Task: estimate the hybrid DFT (HSE06) result for the Si$_\text{Al}$–H$_\text{i}$ center in alpha-Al$_{2}$O$_{3}$ (R$\bar{3}$c) (charge -1, spin 1/2, about C3 symmetry, nucleus: Al with 6 O at 1.88 to 1.96 Å, 3.1 Å from the atom with the most spin).
Answer: quadrupole coupling constant C$_{Q}$(²⁷Al) 2.13 MHz, η$_{Q}$ 0.00, local spin population from Voronoi analysis 0.000 electrons, net s-electron spin within the atom's projector augmented-wave sphere -0.001 electrons, N$_{p}$↑ − N$_{p}$↓ in the atom's PAW sphere -0.001 electrons and d-projected spin magnetization within the atom's PAW sphere -0.001 electrons

Task: estimate the hybrid DFT (HSE06) result for the point defect N$_\text{i}$ in AlN (charge +1, spin 1, about Cs symmetry, nucleus: Al with 4 N at 1.90 to 1.91 Å, 2.77 Å from the atom with the most spin).
Answer: quadrupole coupling constant C$_{Q}$(²⁷Al) 1.10 MHz, η$_{Q}$ 0.83, local spin population from Voronoi analysis 0.003 electrons, net s-electron spin within the atom's projector augmented-wave sphere -0.001 electrons, N$_{p}$↑ − N$_{p}$↓ in the atom's PAW sphere -0.001 electrons and d-projected spin magnetization within the atom's PAW sphere 0.001 electrons